First-principles data

Task: estimate the transition-state theory on HSE06-D3(BJ)//r2SCAN+rVV10 result for the reaction O-H* + MoO2Cl2 → O-MoO2Cl* + HCl at a full inhibitor layer of trimethoxy(phenyl)silane (bound by SiPh(OMe)3 + H* → SiC8H11O2* + CH4O; 2.1 per nm²), less one molecule per cell, on amorphous SiO$_{2}$ with 4.1×10¹⁴ OH/cm² (1.45 nm² slab cell, gas phase at 10 Pa) (remark: not checked against measurements; one patch of a glass that a learned potential made; the reference layer relaxed to a lower form; the slab has a lower form; with estimated vibrations).
Answer: Arrhenius activation energy of the reaction from the adsorbed state (400 °C) 0.97 eV, log10 of the rate constant of the reaction from the adsorbed state in s⁻¹ (400 °C) 5.9, log10 of the reverse rate constant in s⁻¹ (400 °C) 10.4, Arrhenius activation energy of desorption of the gaseous product (400 °C) 0.33 eV, log10 of the rate constant of desorption of the gaseous product in s⁻¹ (400 °C) 13.0 and log10 of the reaction probability per collision (400 °C) -3.7